Computed values

Calculations on gaseous Hf(NCO) (name: (isocyanato)hafnium) with binary-encounter-Bethe (BEB) theory on G0W0 levels//ωB97X-D3(BJ) (remark: not checked against measurements) yield an electron-impact total ionization cross section (TICS) at 50 eV of 10.7 Å², an electron-impact total ionization cross section (TICS) at 70 eV of 10.9 Å², an electron-impact total ionization cross section (TICS) at 100 eV of 10.4 Å², an electron-impact total ionization cross section (TICS) at 200 eV of 8.19 Å², an electron-impact total ionization cross section (TICS) at 500 eV of 4.82 Å² and an electron-impact total ionization cross section (TICS) at 1000 eV of 2.93 Å². With binary-encounter-Bethe (BEB) theory on G0W0 levels//ωB97X-D3(BJ), we obtain for gaseous SnMeEt (name: ethyl(methyl)tin) (remark: not checked against measurements) an electron-impact total ionization cross section (TICS) at 50 eV of 14.3 Å², an electron-impact total ionization cross section (TICS) at 70 eV of 14.5 Å², an electron-impact total ionization cross section (TICS) at 100 eV of 13.6 Å², an electron-impact total ionization cross section (TICS) at 200 eV of 10.2 Å², an electron-impact total ionization cross section (TICS) at 500 eV of 5.75 Å² and an electron-impact total ionization cross section (TICS) at 1000 eV of 3.43 Å². With binary-encounter-Bethe (BEB) theory on G0W0 levels//ωB97X-D3(BJ), we obtain for gaseous Ir(iPr-amd)(CO) (name: carbonyl(N,N'-diisopropylacetamidinato)iridium) (remark: not checked against measurements) an electron-impact total ionization cross section (TICS) at 50 eV of 37.0 Å², an electron-impact total ionization cross section (TICS) at 70 eV of 38.9 Å², an electron-impact total ionization cross section (TICS) at 100 eV of 37.8 Å², an electron-impact total ionization cross section (TICS) at 200 eV of 30.1 Å², an electron-impact total ionization cross section (TICS) at 500 eV of 17.7 Å² and an electron-impact total ionization cross section (TICS) at 1000 eV of 10.7 Å². Calculations on gaseous AlH(vinyl) (name: hydrido(vinyl)aluminium) with binary-encounter-Bethe (BEB) theory on G0W0 levels//ωB97X-D3(BJ) (remark: not checked against measurements) yield an electron-impact total ionization cross section (TICS) at 50 eV of 9.30 Å², an electron-impact total ionization cross section (TICS) at 70 eV of 9.35 Å², an electron-impact total ionization cross section (TICS) at 100 eV of 8.71 Å², an electron-impact total ionization cross section (TICS) at 200 eV of 6.51 Å², an electron-impact total ionization cross section (TICS) at 500 eV of 3.65 Å² and an electron-impact total ionization cross section (TICS) at 1000 eV of 2.17 Å². With binary-encounter-Bethe (BEB) theory on G0W0 levels//ωB97X-D3(BJ), we obtain for gaseous Zr(NEtMe)3 (name: tris(ethylmethylamido)zirconium) (remark: not checked against measurements) an electron-impact total ionization cross section (TICS) at 50 eV of 40.1 Å², an electron-impact total ionization cross section (TICS) at 70 eV of 41.8 Å², an electron-impact total ionization cross section (TICS) at 100 eV of 40.3 Å², an electron-impact total ionization cross section (TICS) at 200 eV of 31.5 Å², an electron-impact total ionization cross section (TICS) at 500 eV of 18.3 Å² and an electron-impact total ionization cross section (TICS) at 1000 eV of 11.0 Å².